crystal & symmetry & method & result \\
\hline
La2Cu5Ga & Cmcm & r²SCAN & average Bader volume per La atom 21.9 Å³; average Bader volume per Cu atom 16.5 Å³; average Bader volume per Ga atom 23.1 Å³ \\
Mg2Au8Ge & Immm & r²SCAN & average Bader volume per Mg atom 5.6 Å³; average Bader volume per Au atom 21.5 Å³; average Bader volume per Ge atom 13.2 Å³ \\
NiPd3Au2 & Cmmm & r²SCAN & average Bader volume per Ni atom 11.1 Å³; average Bader volume per Pd atom 15.2 Å³; average Bader volume per Au atom 17.2 Å³ \\
YSc2InC & P4/mmm & r²SCAN & average Bader volume per Y atom 15.9 Å³; average Bader volume per Sc atom 12.6 Å³; average Bader volume per In atom 42.4 Å³; average Bader volume per C atom 18.9 Å³ \\
HfPd$_6$Bi & #123 & r²SCAN & average Bader volume per Hf atom 12.3 Å³; average Bader volume per Pd atom 16.8 Å³; average Bader volume per Bi atom 19.2 Å³ \\
Yb$_3$Cu$_6$Sn$_5$ & #71 & r²SCAN & average Bader volume per Yb atom 16.8 Å³; average Bader volume per Cu atom 15.7 Å³; average Bader volume per Sn atom 25.3 Å³ \\
(H$_3$O)Sc(H$_5$O$_2$)F$_5$·2H$_2$O & #7 & r2SCAN+rVV10 & average Bader volume per Sc atom 8.0 Å³; average Bader volume per O atom 18.9 Å³; average Bader volume per H atom 1.5 Å³; average Bader volume per F atom 16.4 Å³ \\
C$_{18}$H$_{36}$I$_{20}$N$_4$ & #2 & r2SCAN+rVV10 & average Bader volume per C atom 7.8 Å³; average Bader volume per H atom 6.3 Å³; average Bader volume per N atom 7.9 Å³; average Bader volume per I atom 45.6 Å³ \\
Ca4PdPt2Ag & R-3m & r²SCAN & average Bader volume per Ca atom 13.3 Å³; average Bader volume per Pd atom 28.1 Å³; average Bader volume per Pt atom 33.1 Å³; average Bader volume per Ag atom 27.1 Å³ \\
La$_2$Ni$_4$P$_3$ & #119 & r²SCAN & average Bader volume per La atom 19.5 Å³; average Bader volume per Ni atom 14.0 Å³; average Bader volume per P atom 17.4 Å³ \\
Y3Mg3Rh2Zn & P-62m & r²SCAN & average Bader volume per Y atom 17.1 Å³; average Bader volume per Mg atom 8.0 Å³; average Bader volume per Rh atom 37.6 Å³; average Bader volume per Zn atom 39.3 Å³ \\
V$_4$C$_3$ & #65 & r²SCAN & average Bader volume per V atom 9.3 Å³; average Bader volume per C atom 10.6 Å³ \\
FeCo$_2$Ni$_3$ & #11 & r²SCAN & average Bader volume per Fe atom 10.5 Å³; average Bader volume per Co atom 10.8 Å³; average Bader volume per Ni atom 10.9 Å³ \\
Y$_2$CoSi$_3$ & #69 & r²SCAN & average Bader volume per Y atom 15.2 Å³; average Bader volume per Co atom 18.0 Å³; average Bader volume per Si atom 20.7 Å³ \\
Ca$_2$Rh$_3$As$_4$ & #69 & r²SCAN & average Bader volume per Ca atom 13.9 Å³; average Bader volume per Rh atom 18.7 Å³; average Bader volume per As atom 22.6 Å³ \\
IrCu$_4$Zn$_4$ & #139 & r²SCAN & average Bader volume per Ir atom 18.9 Å³; average Bader volume per Cu atom 12.2 Å³; average Bader volume per Zn atom 11.6 Å³ \\
C$_{17}$H$_{18}$O$_3$ & #2 & r2SCAN+rVV10 & average Bader volume per C atom 9.7 Å³; average Bader volume per H atom 6.4 Å³; average Bader volume per O atom 16.5 Å³ \\
Au$_7$Al & #225 & r²SCAN & average Bader volume per Au atom 18.3 Å³; average Bader volume per Al atom 9.4 Å³ \\
Li$_6$NBr$_3$ & #73 & r²SCAN & average Bader volume per Li atom 3.8 Å³; average Bader volume per N atom 33.6 Å³; average Bader volume per Br atom 42.9 Å³ \\
TlLa5Se8 & I-4 & r2SCAN+rVV10 & average Bader volume per Tl atom 26.3 Å³; average Bader volume per La atom 21.6 Å³; average Bader volume per Se atom 30.7 Å³ \\
FeSCl7 & P21/c & r2SCAN+U+rVV10 & average Bader volume per Fe atom 11.2 Å³; average Bader volume per S atom 13.8 Å³; average Bader volume per Cl atom 31.1 Å³ \\
Sr$_3$SnCl$_8$ & #139 & r2SCAN+rVV10 & average Bader volume per Sr atom 18.5 Å³; average Bader volume per Sn atom 22.0 Å³; average Bader volume per Cl atom 30.9 Å³ \\
Y$_4$In$_5$Ga$_2$ & #10 & r²SCAN & average Bader volume per Y atom 17.4 Å³; average Bader volume per In atom 30.9 Å³; average Bader volume per Ga atom 24.4 Å³ \\
NaPdPSe4 & I4/mcm & r2SCAN+rVV10 & average Bader volume per Na atom 10.2 Å³; average Bader volume per Pd atom 22.9 Å³; average Bader volume per P atom 14.4 Å³; average Bader volume per Se atom 32.3 Å³ \\